Calculated properties

single gas-phase pair of neutral Ti and W atoms, lowest-energy electronic solution found, vs. two non-interacting atoms by scalar-relativistic CCSD(T) (remark: not checked against measurements) → pair interaction energy at an interatomic distance of 0.4 Å 4154.2 eV, pair interaction energy at an interatomic distance of 0.45 Å 2894.8 eV, pair interaction energy at an interatomic distance of 0.5 Å 2069.7 eV, pair interaction energy at an interatomic distance of 0.6 Å 1128.0 eV, pair interaction energy at an interatomic distance of 0.7 Å 639.4 eV, pair interaction energy at an interatomic distance of 0.8 Å 365.2 eV
B1 MgO with 4 substitutional Be on the Mg sublattice per 16-formula-unit supercell, (001) thin film with +2% in-plane biaxial strain, single quasirandom configuration, P1 space group by r²SCAN+rVV10 (remark: not checked against measurements) → mean Be–X distance (X = bonded atom) 1.597 Å, minimum bond length around Be 1.549 Å, effective coordination number of Be 3, maximum Be displacement from the ideal position 0.98 Å, mean Mg–X distance (X = bonded atom) 2.091 Å, minimum bond length around Mg 1.973 Å
Ru [Fm3̄m, #225], Ru-site W at the (111) ISF, ΔE = E(site) − E(bulk site) by RPBE on rescaled r²SCAN geometries (VASP) (remark: not checked against measurements) → E_seg (hexagonal stacking, 1.1 Å from the fault midplane) 0.032 eV, relative energy of the site with local cubic stacking at a distance of 3.2 Å from the middle of the fault 0.024 eV, relative energy of the site with local cubic stacking at a distance of 5.4 Å from the middle of the fault -0.011 eV
180° DW on (213̄0) in wurtzite-type LiI, IDB* model, kink interval 2½ cells, step mechanism: kink motion, biaxial strain (in the plane perpendicular to the polarization axis): -3% by DFT (PBEsol) (remark: not checked against measurements) → domain wall energy per unit area 35.3 mJ/m², Peierls barrier of the domain wall per unit area 27.1 mJ/m², polarization change across the domain wall 49.8 μC/cm2
ZrPtAl [P6̄2m, #189], at the r2SCAN equilibrium geometry by PBEsol + Boltzmann transport with a constant mean free path (remark: the same calculation in r2SCAN missed its lab check; so anisotropic that a polycrystal's value can lie far from the mean) → ordinary Hall coefficient R_0 at 295 K in a weak field parallel to a (negative for electron-like carriers) 5.11 ×10⁻¹⁰ m³/C, low-field ordinary Hall coefficient R_H at 295 K for B ∥ c 7.13 ×10⁻¹⁰ m³/C, direction-averaged ordinary low-field Hall coefficient R_H at 295 K (negative for electrons) 5.79 ×10⁻¹⁰ m³/C
OH overlayer on θ-CuAl₂(001) with Al termination, A = 1.46 nm² by rev-vdW-DF2 (remark: not checked against measurements; the surface itself rearranges; may be far too high, as forms that rebuild the surface were set aside) → average formation energy per adsorbed species at 13.7 per square nanometre, relative to H₂O and H₂ in the gas phase -1.57 eV, average formation energy per adsorbed species at 15.1 per square nanometre, relative to H₂O and H₂ in the gas phase -1.51 eV
the gas-phase ligand exchange MoO2I2 + SiH2Cl2 → MoH(O)2I + SiHCl2I by CCSD(T)//ωB97X-D3(BJ) (remark: not checked against measurements) → enthalpy of reaction at 298 K 65.5 kJ/mol
Be-substituted GaN (P63mc, Ga-site dopant fraction 2.78%, dopant concentration 1.2×10²¹ cm⁻³), periodic charge-neutral doping, pristine r2SCAN lattice constants, SOC not included by LAK on r²SCAN geometries (remark: not checked against measurements) → hole Fermi energy (E_v − E_F) with the acceptors replaced by host atoms and their holes compensated by jellium 0.159 eV
hydroxylated (0001) surface of α-Al₂O₃ at a bridging OH coverage of 15.3 nm⁻², gain peak (mostly the rock of CH3 bonded to C) in the infrared difference spectrum (after less before, reacting groups only, field normal to the surface, 20 cm-1 line width) of the step O-H* + Hf(MeCp)2Me(OMe) → O-Hf(MeCp)2(OMe)* + CH4, simulation cell of 1.4 nm² by r²SCAN+rVV10 (remark: not checked against measurements; the product may have lower forms) → ΔI_IR gained per cell (equal-height single line) 15 km/mol
Co(CH₃NC(CH₃)NCH₂) adspecies on the (110) surface of Co/Si-terminated CoSi₂ by RPBE//rev-vdW-DF2 (remark: the same calculation in rev-vdW-DF2 missed its lab check) → reaction energy to form it from solid cobalt and gaseous CH₄, NH₃ and H₂ 4.30 eV
MoCl₃Br⁺ + Cl + 2e⁻ channel in electron ionization of gaseous MoCl₄Br by PBE0-D3(BJ)//ωB97X-D3(BJ) (remark: not checked against measurements) → E_th (thermochemical, 0 K) 10.55 eV
amorphous Ta2O5 with 4.7 OH per nm², reaction O-H* + MoCl5 → O-MoCl4* + HCl at a full inhibitor layer of acetylacetone (enol) (bound by Hacac + OH* → C5H7O2* + H2O; 3.1 per nm²), 1.27 nm² cell, gas at 10 Pa by transition-state theory on HSE06-D3(BJ)//r²SCAN+rVV10 (remark: not checked against measurements; one patch of a glass that a learned potential made; the slab has a lower form; with estimated vibrations) → log10 of the rate constant from the adsorbed state in s⁻¹ at 400 °C 4.2
single gas-phase pair of neutral Hg and Pb atoms, lowest-energy electronic solution found, vs. two non-interacting atoms by scalar-relativistic ωB97M-V (remark: not checked against measurements) → pair interaction energy at an interatomic distance of 0.45 Å 8448.0 eV, pair interaction energy at an interatomic distance of 0.5 Å 5907.6 eV, pair interaction energy at an interatomic distance of 0.6 Å 3148.1 eV, pair interaction energy at an interatomic distance of 0.7 Å 1801.7 eV, pair interaction energy at an interatomic distance of 0.8 Å 1071.2 eV, pair interaction energy at an interatomic distance of 0.9 Å 658.7 eV
(100) TiO₂/SiO₂ SL (anatase), 1 and 1 cation planes in turn, stress-free, space group P21/m, the ideal anatase cell's axes, single domain at 0 K and fixed strain by r²SCAN+rVV10 with PBEsol's Born charges and ε∞ (remark: this method missed its lab check) → isotropic average of the static dielectric tensor 14.2, static permittivity ε_⊥ perpendicular to the layers 15.3, total (electronic + ionic) dielectric constant along a 15.4, static permittivity ε_b 16.6, c-axis static κ 10.7
beta-Ga2O3 [C2/m], C on O's site, threefold (two tetrahedral Ga neighbors) O site, neutral, C relaxed off the site by DFT (PBEsol) → smallest eigenvalue of the on-site force-constant matrix of C 17.1 eV/Å², intermediate principal value of the onsite force-constant tensor Φ_ii of the carbon atom 23.7 eV/Å², on-site force constant of C along the stiffest direction 25.6 eV/Å²
gaseous RhI, name: rhodium monoiodide by ωB97M-V//ωB97X-D3(BJ) (remark: not checked against measurements; includes a large, rough spin-orbit shift; a ground state's spin is unsure) → ionization energy (adiabatic) 8.28 eV